{"compound": "Pb2ZrTiO6", "space_group": "I4mm", "system": "-2.4% biaxial strain in the (001) plane, other dimensions held", "method": "DFT-PBEsol", "energy relative to the unstrained cell [meV/atom]": 18.27, "mean in-plane stress, positive in tension [GPa]": -9.743}
{"compound": "TaTi3N4", "space_group": "Pmm2", "method": "SevenNet-0 (machine-learned potential)", "formation energy [eV/atom]": -1.45}
{"compound": "ordered In0.75Ga0.25Se", "space_group": "P3m1", "system": "uniaxially strained by -1.5% along [1-100], zero transverse strain", "method": "PBE+D3(BJ)", "calculated band gap [eV]": 0.43}
{"compound": "ordered MoS1.5Se0.5", "space_group": "P3m1", "system": "+2.4% strain applied along the [11-20] axis", "method": "PET-MAD-S 1.6+D3(BJ) (machine-learned potential)", "energy relative to the unstrained cell [meV/atom]": 6.093, "uniaxial stress, positive in tension [GPa]": 4.399}
{"compound": "GeSnO4", "space_group": "P63mc", "system": "on the lattice of GeTiO4", "method": "DFT-r2SCAN", "mean electron effective mass [m_e]": 0.38}
{"compound": "Ca2Sc2CAs2", "space_group": "P-6m2", "system": "+2.4% uniaxial strain along [0001]", "method": "DFT-r2SCAN", "volume [Å³/atom]": 23.7}
{"compound": "vacancy-ordered double perovskite Cs2SnCl6", "space_group": "Fm-3m", "method": "DFT (LDA)", "mean electron effective mass [m_e]": 0.43}
{"compound": "YGaSi", "space_group": "P-62m", "method": "DFT-PBEsol", "volume [Å³/atom]": 19.2}
{"compound": "WPI", "space_group": "P-6m2", "method": "PBE+D3(BJ)", "density [g/cm³]": 9.607, "mean distance to the nearest neighbour [Å]": 2.621, "lattice constant a [Å]": 3.342, "lattice constant c [Å]": 12.22, "mean distance from the I site to its 3 nearest neighbours [Å]": 2.804}
{"compound": "GaAlB2N4", "space_group": "P3m1", "system": "(0001)-plane biaxial strain: -4.5%, cell clamped out of plane", "method": "DFT-PBEsol", "calculated smallest direct gap [eV]": 1.779}
{"compound": "NbCo3", "space_group": "Pm-3m", "system": "with the lattice vectors of NbZn3", "method": "DFT-PBE", "net magnetic moment [μB/atom]": 0.46, "measured": "unstrained NbCo3 (C15, Fd-3m): saturation moment per atom 0.128 μB"}
{"compound": "Fe2Co2Ni", "space_group": "I4mm", "method": "DFT (LDA)", "spin polarisation near the Fermi level [%]": 9.55, "largest spin moment on one atom [μB]": 1.742}